Formula & Space group & System & Method & Remark & Result \\
\hline
Al$_{4}$N$_{3}$P & #215 & external pressure of 8 GPa & PET-OMat-S (machine-learned potential) & - & mean lattice thermal conductivity at 300 K 64.84 W/(m K); mean lattice thermal conductivity at 300 K with a single isotope of each element 64.86 W/(m K) \\
delafossite YCuO2 & R-3m & +0.8% biaxial strain in the (0001) plane & PET-OMAD-S+D3(BJ) (machine-learned potential) & - & mean lattice thermal conductivity at 300 K 15.54 W/(m K); lattice thermal conductivity across the c axis at 300 K 14.68 W/(m K); lattice thermal conductivity along the c axis at 300 K 17.26 W/(m K); mean lattice thermal conductivity at 300 K with a single isotope of each element 15.68 W/(m K) \\
TiSi$_{3}$C$_{4}$ & #160 & external pressure of 4 GPa & PET-MAD-S 1.6 (machine-learned potential) & - & mean lattice thermal conductivity at 300 K 188.7 W/(m K); lattice thermal conductivity across the c axis at 300 K 240.2 W/(m K); mean lattice thermal conductivity at 300 K with a single isotope of each element 218.4 W/(m K) \\
hexagonal delafossite ScCuO$_{2}$ & - & - & PET-MAD-S 1.6 (machine-learned potential) & - & mean lattice thermal conductivity at 300 K 24.54 W/(m K); lattice thermal conductivity across the c axis at 300 K 20.72 W/(m K); lattice thermal conductivity along the c axis at 300 K 32.17 W/(m K); mean lattice thermal conductivity at 300 K with a single isotope of each element 25.20 W/(m K) \\
ordered Al$_{0.5}$Ga$_{0.5}$N & #26 & - & PET-OMat-S (machine-learned potential) & - & mean lattice thermal conductivity at 300 K 113.2 W/(m K); mean lattice thermal conductivity at 300 K with a single isotope of each element 119.4 W/(m K) \\
ordered CdS$_{0.2}$Te$_{0.8}$ & #160 & - & PET-MAD-S 1.6 (machine-learned potential) & - & mean lattice thermal conductivity at 300 K 2.953 W/(m K); lattice thermal conductivity across the c axis at 300 K 2.953 W/(m K); mean lattice thermal conductivity at 300 K with a single isotope of each element 2.983 W/(m K) \\
Sc$_{2}$Au$_{2}$SnGe & #115 & - & DFT (r2SCAN) & doubtful & mean lattice thermal conductivity at 300 K 9.583 W/(m K); mean lattice thermal conductivity at 300 K with a single isotope of each element 9.642 W/(m K) \\
NaCl-type MgSe & - & [110], [001] shear strain component = +1.8% & DFT (r2SCAN) & - & mean lattice thermal conductivity at 300 K 11.03 W/(m K); mean lattice thermal conductivity at 300 K with a single isotope of each element 11.39 W/(m K) \\